Calculated properties

HSE06 on r2SCAN geometries run on amorphous Ga-Zn oxide (Ga:Zn = 1:5), O atom (bonded to 1 Ga and 3 Zn; 3.86 Å from the defect) at interstitial H (charge +1; as a hydroxyl; nearest metals Zn at 2.4 Å, Zn at 2.4 Å, Zn at 2.6 Å, Zn at 2.8 Å and Zn at 2.8 Å) (remark: such values missed their lab check; a learned potential made the glass; includes a lasting rearrangement of the glass) finished: NQCC C_Q for ¹⁷O = 2.84 MHz
r2SCAN run on InGaZnO4 (amorphous), O atom (bonded to 1 In, 1 Ga and 1 Zn at 1.82 to 2.11 Å), pristine, quenched model 7 (remark: such values missed their lab check; a learned potential made the glass) finished: NQCC C_Q for ¹⁷O = 3.44 MHz, quadrupolar asymmetry parameter η_Q = 0.70
HSE06 on r2SCAN geometries run on In-Ga-Zn oxide (amorphous, 1:3:2 metal atomic ratio), O atom (bonded to 1 In and 2 Ga at 1.84 to 2.14 Å), pristine, quenched model 7 (remark: such values missed their lab check; a learned potential made the glass) finished: NQCC C_Q for ¹⁷O = 5.21 MHz
r2SCAN run on In-Ga-Zn oxide (amorphous, 2:3:1 metal atomic ratio), O atom (bonded to 2 In and 1 Ga; 1.66 Å from the defect) at interstitial H (charge -1; as a hydroxyl; nearest metals Zn at 2.4 Å, In at 2.5 Å, In at 2.5 Å, In at 2.6 Å and In at 2.9 Å) (remark: such values missed their lab check; a learned potential made the glass; metals trap two of the electrons, and in HSE06 such forms are almost never as stable as charge +1; includes a lasting rearrangement of the glass) finished: NQCC C_Q for ¹⁷O = 4.36 MHz, quadrupolar asymmetry parameter η_Q = 0.39
HSE06 on r2SCAN geometries run on amorphous In-Zn-O with In:Zn = 5:1, O atom (bonded to 4 In at 2.16 to 2.32 Å) (the lower in coupling of 2 such), pristine, quenched model 2 (remark: such values missed their lab check; a learned potential made the glass) finished: NQCC C_Q for ¹⁷O = -3.19 MHz
r2SCAN run on In-Ga-Zn oxide (amorphous, 1:1:4 metal atomic ratio), O atom (bonded to 1 In, 1 Ga and 1 Zn; 2.79 Å from the defect) at an O vacancy holding one H (charge +1; as H on metal; the missing O was bonded to 1 Ga and 2 Zn; nearest metals Zn at 1.9 Å, Ga at 1.9 Å, Zn at 2.3 Å, Zn at 3.5 Å and In at 3.6 Å) (remark: such values missed their lab check; a learned potential made the glass) finished: NQCC C_Q for ¹⁷O = 5.18 MHz, quadrupolar asymmetry parameter η_Q = 0.60
HSE06 on r2SCAN geometries run on Ga2O3 (amorphous), O atom (bonded to 2 Ga; 3.15 Å from the defect) at an O vacancy (charge 0; the missing O was bonded to 4 Ga; nearest metals Ga at 1.5 Å, Ga at 1.8 Å, Ga at 2.3 Å, Ga at 2.3 Å and Ga at 3.4 Å) (remark: such values missed their lab check; a learned potential made the glass) finished: NQCC C_Q for ¹⁷O = -6.34 MHz
LAK on r2SCAN geometries run on amorphous In-Ga-Zn oxide (In:Ga:Zn = 5:1:6), O atom (bonded to 1 In and 3 Zn; 3.78 Å from the defect) at an O vacancy (charge +2; the missing O was bonded to 2 In and 2 Zn; nearest metals Zn at 2.3 Å, In at 2.4 Å, Zn at 2.5 Å, In at 2.6 Å and Zn at 3.0 Å) (remark: such values missed their lab check; a learned potential made the glass) finished: NQCC C_Q for ¹⁷O = -1.49 MHz
HSE06 on r2SCAN geometries run on amorphous In-Zn-O with In:Zn = 1:1, O atom (bonded to 1 In and 3 Zn; 3.02 Å from the defect) at interstitial H (charge -1; as a hydroxyl; nearest metals Zn at 2.5 Å, Zn at 2.5 Å, Zn at 2.6 Å, In at 2.6 Å and In at 2.6 Å) (remark: such values missed their lab check; a learned potential made the glass; metals trap two of the electrons, and in HSE06 such forms are almost never as stable as charge +1) finished: NQCC C_Q for ¹⁷O = -1.79 MHz
r2SCAN run on In-Ga-Zn oxide (amorphous, 2:2:1 metal atomic ratio), O atom (bonded to 1 In and 2 Ga; 2.05 Å from the defect) at interstitial H (charge +1; as a hydroxyl; nearest metals Ga at 2.4 Å, Zn at 2.5 Å, Ga at 2.5 Å, Ga at 2.8 Å and In at 2.9 Å) (remark: such values missed their lab check; a learned potential made the glass; includes a lasting rearrangement of the glass) finished: NQCC C_Q for ¹⁷O = 5.01 MHz, quadrupolar asymmetry parameter η_Q = 0.64
r2SCAN run on In-Ga-Zn oxide (amorphous, 2:1:1 metal atomic ratio), O atom (bonded to 3 In at 2.07 to 2.17 Å), pristine, quenched model 2 (remark: such values missed their lab check; a learned potential made the glass) finished: NQCC C_Q for ¹⁷O = 4.04 MHz, quadrupolar asymmetry parameter η_Q = 0.76
r2SCAN run on amorphous In-Ga-Zn oxide (In:Ga:Zn = 1:2:1), O atom (bonded to 1 In and 2 Ga; 2.78 Å from the defect) at interstitial H (charge -1; as H on metal; nearest metals Zn at 1.8 Å, In at 1.9 Å, Zn at 2.8 Å, Ga at 3.0 Å and Zn at 3.2 Å) (remark: such values missed their lab check; a learned potential made the glass; usually not the lowest form at this charge; includes a lasting rearrangement of the glass) finished: NQCC C_Q for ¹⁷O = 3.78 MHz, quadrupolar asymmetry parameter η_Q = 0.73